{"compound": "Cu", "space_group": "Fm3̄m", "system": "randomly distributed substitutional Mo on Cu sites, 5.8 per 100 lattice sites, begun with parallel moments, atoms at rest, averaged over directions", "method": "PBEsol + Kubo-Greenwood", "remark": "relaxed without spin", "spin-resolved residual resistivity for spin aligned with the starting magnetization [uOhm cm]": 180, "residual electrical resistivity of the down-spin subband alone (initial moments taken as spin up) [uOhm cm]": 180}
{"compound": "MoSi₂", "space_group": "I4/mmm", "system": "randomly distributed substitutional Mo on Si sites, 5.8 per 100 lattice sites, or 9% of the Si sites, begun with parallel moments, atoms at rest, averaged over directions", "method": "r2SCAN + Kubo-Greenwood on PBEsol geometries", "remark": "the true value may be far higher, owing to localization; the host has few or slow carriers, so it may be off severalfold; run without spin, though such a defect may be magnetic; this functional tends to overestimate metals' moments; relaxed without spin", "spin-resolved residual resistivity for spin aligned with the starting magnetization [uOhm cm]": 870, "residual electrical resistivity of the down-spin subband alone (initial moments taken as spin up) [uOhm cm]": 870}
{"compound": "Ru", "space_group": "P6₃/mmc", "system": "randomly distributed substitutional Co on Ru sites, 12.0 per 100 lattice sites, begun with parallel moments, atoms at rest, averaged over directions", "method": "PBEsol + Kubo-Greenwood", "remark": "functionals differ widely on it", "spin-resolved residual resistivity for spin aligned with the starting magnetization [uOhm cm]": 25, "residual electrical resistivity of the down-spin subband alone (initial moments taken as spin up) [uOhm cm]": 18}
{"compound": "amorphous Co35W65", "system": "melt-quenched, begun with parallel moments, atoms at rest", "method": "PBEsol + Kubo-Greenwood", "remark": "this method missed its lab check on glasses; not fully relaxed; a learned potential made the glass", "ρ0↑ with ↑ parallel to the starting moments [uOhm cm]": 240, "residual resistivity of one spin channel alone, spin antiparallel to the starting moments [uOhm cm]": 240}
{"compound": "Al3Ti", "space_group": "I4/mmm", "system": "randomly placed Ti atoms on Al sites, D022 structure, 3.1 per 100 lattice sites, or 4% of the Al sites, begun with parallel moments, atoms at rest, averaged over directions", "method": "r2SCAN + Kubo-Greenwood on PBEsol geometries", "remark": "this functional tends to overestimate metals' moments; relaxed without spin", "spin-resolved residual resistivity for spin aligned with the starting magnetization [uOhm cm]": 140, "residual electrical resistivity of the down-spin subband alone (initial moments taken as spin up) [uOhm cm]": 140}
{"compound": "CoSi₂", "space_group": "Fm3̄m", "system": "disorder due to antisite defects, long-range order parameter 0.50, where 1 is ordered and 0 random, begun with parallel moments, atoms at rest, averaged over directions", "method": "LDA + Kubo-Greenwood on PBEsol geometries", "remark": "not checked against measurements; the lattice partly rebuilt itself on relaxing; a cell changed shape, which a film might not allow; not fully relaxed", "spin-resolved residual resistivity for spin aligned with the starting magnetization [uOhm cm]": 370, "residual electrical resistivity of the down-spin subband alone (initial moments taken as spin up) [uOhm cm]": 380}